LDA run on intermetallic Co2WAl in #123 finished: elastic constant C13 = 188.6 GPa, elastic constant C33 = 383.1 GPa, elastic constant C44 = 191.2 GPa, Poisson's ratio (Hill average) = 0.262, longitudinal speed of sound in a polycrystal = 6.295 km/s, transverse speed of sound in a polycrystal = 3.577 km/s
PBEsol run on ordered Mg0.2Hg0.4Zn0.4S in #160 finished: elastic constant C13 = 47.54 GPa, elastic constant C33 = 113.9 GPa, elastic constant C44 = 17.65 GPa, Poisson's ratio (Hill average) = 0.357, longitudinal speed of sound in a polycrystal = 4.144 km/s, transverse speed of sound in a polycrystal = 1.953 km/s
PBEsol run on intermetallic Co3PtNi2 in #156 finished: elastic constant C13 = 127.3 GPa, elastic constant C33 = 434.3 GPa, elastic constant C44 = 98.08 GPa, largest spin moment on one atom = 1.814 μB, Poisson's ratio (Hill average) = 0.286, longitudinal speed of sound in a polycrystal = 5.806 km/s
r2SCAN run on ordered InP0.25As0.75 in #121 finished: elastic constant C13 = 47.14 GPa, elastic constant C33 = 86.64 GPa, elastic constant C44 = 40.53 GPa, Poisson's ratio (Hill average) = 0.284, Vickers hardness (empirical estimate) = 4.584 GPa, longitudinal speed of sound in a polycrystal = 4.342 km/s